First-principles data

[r2SCAN-D4/SMD//B3LYP-D4 with no outer waters] the aqueous conversion of [Al(OH)2(H2O)3]⁺ (trigonal bipyramidal, singlet) to [Al(OH)2(H2O)4]⁺ (octahedral, singlet), balanced by liquid water (remark: not checked against measurements): ΔG°(25 °C) = 1.6 kJ/mol
[r2SCAN-D4//ωB97X-D3(BJ)] Mo(OAc)2⁺ + OAc⁻ channel in the electron-impact ion-pair dissociation of gas-phase Mo(OAc)3 (remark: not checked against measurements): thermochemical threshold Eth(0 K) = 8.23 eV
[LAK on r2SCAN geometries] low-density a-InGaZnO4 model with ρ = 4.75 g·cm⁻³, H atom (of a hydroxyl; nearest O at 0.966 and 2.37 Å; its O has Ga at 1.81 Å (which has 4 O), Zn at 1.98 Å (4 O)) at interstitial H (charge +1; as a hydroxyl; nearest metals Ga at 2.4 Å, Zn at 2.6 Å, Ga at 3.2 Å, In at 3.2 Å and Ga at 3.4 Å) (remark: such values missed their lab check, which had only other elements; a learned potential made the glass; includes a lasting rearrangement of the glass): NQCC C_Q for ²H = 0.295 MHz, electric field gradient asymmetry parameter = 0.08
[HSE06 on r2SCAN geometries] WS2, struck S lattice atom, 2H polytype, bonded to 3 W, 150-atom cell at 0 K, at r2SCAN+rVV10's lattice, kicked about 3° off the line of one of its bonds, away from that neighbour, 98° from pointing at a bonded neighbour, 133° from the c axis, on a line that passes 0.3 Å from the S atom 4.8 Å ahead, one trajectory after a recoil of 9.95 eV (remark: not checked against measurements): max. PE over trajectory frames (perfect lattice taken as zero) = 9.51 eV
[r2SCAN on HSE06 geometries] ZB GaAs, arsenic vacancy, charge +2, spin 1/2, about C3v symmetry, nucleus: As with 4 Ga at 2.41 to 2.48 Å, 2.41 Å from the atom with the most spin, mean of 3 alike (remark: this charge is never the stable one): ⁷⁵As nuclear quadrupole coupling constant = 36.8 MHz, net unpaired spin inside the atomic Voronoi polyhedron = 0.017 electrons
[ωB97M-V//ωB97X-D3(BJ)] gas-phase reaction HfI4 + cyclo[OSiH2OSiH2OSiH2OSiH2] → Hf(OSiH2OSiH2OSiH2OSiH2I)I3, second reactant: a molecular model of a siloxane ring of four Si; surface modeled: silica (remark: not checked against measurements; another of the model's groups binds in the highest saddle, which may lie too low): activation enthalpy at 298 K relative to the separated reactants on the singlet surface = 30.1 kJ/mol
[LAK + Boltzmann transport with a constant mean free path] W2OsB2 (Pnnm), r2SCAN structure, axes c < a < b (remark: the same calculation in r2SCAN missed its lab check; the mean Hall coefficient's sign depends on the scattering that is assumed): ordinary Hall coefficient for B ∥ a and ωcτ ≪ 1 at 295 K (RH < 0 for electrons) = -0.411 ×10⁻¹⁰ m³/C, weak-field ordinary Hall coefficient at 295 K with the magnetic field along the b axis = 0.433 ×10⁻¹⁰ m³/C, low-field ordinary Hall coefficient RH at 295 K for B ∥ c = 0.200 ×10⁻¹⁰ m³/C, direction-averaged ordinary low-field Hall coefficient RH at 295 K (negative for electrons) = 0.074 ×10⁻¹⁰ m³/C
[transition-state theory on ωB97M-V//PBE0-D3(BJ)] gas-phase reaction MoHF4 → MoF3 + HF (remark: not checked against measurements; the products need a change of spin): log10 of the HPL rate constant k∞ in s⁻¹ at 200 °C = -2.9, log10 of the HPL rate constant k∞ in s⁻¹ at 300 °C = 0.0, log10 of the HPL rate constant k∞ in s⁻¹ at 400 °C = 2.1
[r2SCAN+rVV10] otherwise H-covered Si(001)-2×1, band of the antisymmetric deformation of SiH3 bonded to Ge (2 modes per cell) at the reacting site after the step SiH3CH3(g) → SiH3* + CH3* (at the two atoms of one dimer (bare Ge and bare Ge)), 2.4 nm² cell (remark: not checked against measurements; this method's intensities are noisy on Si and Ge, and weak ones by twofold or more; the product may have lower forms): IR intensity per cell with the field normal to the surface = 1.3 km/mol
[PBE0-D3(BJ)//ωB97X-D3(BJ)] gas-phase ion-pair formation e⁻ + GeMe(CF3) → Ge(CF3)⁺ (rearranged) + CH3⁻ + e⁻ (remark: not checked against measurements): thermochemical threshold Eth(0 K) = 10.25 eV
[CCSD(T)//PBE0-D3(BJ)] the gas-phase reaction PCl2(OH) → PCl2 + OH (remark: not checked against measurements): bond dissociation enthalpy (BDE) at 298 K = 402.5 kJ/mol
[optB88-vdW//rev-vdW-DF2] surface reaction N2_ads → 2 N_ads at the Co/Si-terminated (110) surface of CoSi2 (remark: not checked against measurements): reaction energy E_rxn, non-interacting separate adsorbates = -0.15 eV